{"formula": "cubic Co₇Al", "sg": "Fm-3m", "case": "+1.6% equibiaxial strain in (001)", "xc": "PBEsol+SOC", "DOS within ~0.2 eV of EF [states/eV per atom]": 1.415, "maximum spin magnetic moment on a single atom [μB]": 1.586, "magnitude of the largest atomic orbital magnetic moment [μB]": 0.084}
{"formula": "C5H3BrN2Se2", "sg": "P1", "case": "at 4 GPa", "xc": "optB88-vdW", "effective mass of electrons [mₑ]": 0.86}
{"formula": "monoclinic Co₂Ag₂Ir₃", "sg": "Cm", "case": "biaxially strained by +1.6% in the (001) plane, cell otherwise fixed", "xc": "HISS", "calculated VBM–CBM gap [eV]": 0.00}
{"formula": "cubic TiRuPtZn", "sg": "F-43m", "xc": "OFR2", "DOS within ~0.4 eV of EF [states/eV per atom]": 0.203}
{"formula": "tetragonal Y₆In₃O₂", "sg": "I4/mmm", "xc": "LDA", "remark": "doubtful: it includes the strain energy of another functional's geometry", "formation energy from the elements [eV atom⁻¹]": -1.51}
{"formula": "orthorhombic Cr₃Fe₅", "sg": "Cmmm", "case": "+1% equibiaxial strain in (001)", "xc": "mBEEF", "remark": "doubtful", "DOS within ~0.2 eV of EF [states/eV per atom]": 0.824, "spin polarization near the Fermi level [%]": -40.44, "maximum spin magnetic moment on a single atom [μB]": 2.396}
{"formula": "RhCo4Ga5", "sg": "P4/mmm", "xc": "r2SCAN", "remark": "doubtful", "average volume per atom [Å³/atom]": 12.0}
{"formula": "chalcopyrite MgGeAs₂", "case": "under 0.5 GPa pressure", "xc": "LDA", "C33 [GPa]": 72.69, "C44 [GPa]": 36.85, "polycrystalline Poisson's ratio ν (Hill average)": 0.320, "vL (polycrystal) [km/s]": 4.746, "polycrystalline transverse sound velocity [km/s]": 2.444, "θD from elastic constants [K]": 281.7}
{"formula": "monoclinic Rb₄CuAu₃O₈", "sg": "Cm", "case": "under 0.5 GPa pressure", "xc": "PBEsol", "effective mass of electrons [mₑ]": 2.32}
{"formula": "rhombohedral As₂Sb₂Te₃", "sg": "R-3m", "xc": "mBEEF", "calculated VBM–CBM gap [eV]": 0.00}
{"formula": "monoclinic MoSeTe", "sg": "Pm", "xc": "r2SCAN+D3(BJ)", "lattice parameter a [Å]": 6.075, "b lattice parameter [Å]": 3.392, "lattice constant c [Å]": 13.57, "density [g/cc]": 7.189, "nearest-neighbor distance averaged over all atoms [Å]": 2.625, "conventional-cell β [degrees]": 91.55}
{"formula": "orthorhombic VW₃O₈", "sg": "Imm2", "xc": "r2SCAN", "average volume per atom [Å³/atom]": 10.9}
{"formula": "trigonal La₂Al₂Pb₃Ge", "sg": "P3m1", "case": "+1.6% strain applied along the [11-20] axis", "xc": "WC", "DOS within ~0.2 eV of EF [states/eV per atom]": 0.537}
{"formula": "trigonal Mo₃S₃Se₂Te", "sg": "P3m1", "xc": "rev-vdW-DF2", "formation energy from the elements [eV atom⁻¹]": -0.75}
{"formula": "Ba5Al6", "sg": "P-6m2", "xc": "PBEsol", "lowest optical phonon frequency at Γ (imaginary shown as negative) [1/cm]": 47.75}
{"formula": "Ta3Ti2W3", "sg": "Immm", "xc": "HSE06", "formation energy from the elements [eV atom⁻¹]": -0.03}